Calculated properties

Crystal; Case; Functional; Remark; Result
m-ZrO2 (010) slab in vacuum (P21/c, 6 cation layers); bare slab subjected to a biaxial strain of +1.5%; PBEsol on r2SCAN+rVV10 geometries; not checked against measurements; "surface energy (mean of both faces, relative to the equally strained crystal) 1.41 J/m²; energy relative to the bulk monoclinic (P21/c) phase without strain 417.9 meV per cation; energy of the equally strained crystal that it was cut from relative to the bulk monoclinic (P21/c) phase without strain 12.8 meV per cation; magnitude of the difference between its faces' vacuum levels 0.00 eV"
a free-standing (100) film of 6 cation layers cut from monoclinic (P21/c) HfO2; with 1 × (O replaced by NH) on each face per 27 Å² cell; HSE06 on r2SCAN+rVV10 geometries; not checked against measurements; "surface energy (mean of both faces, relative to the crystal and free NH3 and H2O at 0 K) 2.40 J/m²; energy relative to the bulk monoclinic (P21/c) phase and free NH3 and H2O at 0 K 679.9 meV per cation; energy change from the bare film (per O replaced by NH, taking up NH3 and giving off H2O, negative if favorable) 0.986 eV"
freestanding (001)-oriented tetragonal Hf0.5Zr0.5O2 (P42/nmc) thin film with a thickness of 6 cation layers; bare 1×2 slab, Hf and Zr on alternating cation planes, indices based on a 3.6 × 3.6 × 5.2 Å unit cell; LDA on r2SCAN+rVV10 geometries; "not checked against measurements; it may have no barrier to the lower form; only metastable"; "surface energy (mean of both faces) 1.70 J/m²; energy relative to the bulk monoclinic (P21/c) phase 538.8 meV per cation; magnitude of the difference between its faces' vacuum levels 0.00 eV"